Computed values

ZnGa14Al (P4/mmm) by r2SCAN (remark: elastically unstable) => elastic constant (C11) 64.0 GPa, elastic constant (C12) 59.2 GPa, elastic constant (C13) 54.0 GPa, elastic constant (C33) 63.3 GPa, elastic constant (C44) -4.1 GPa, elastic constant (C66) 16.2 GPa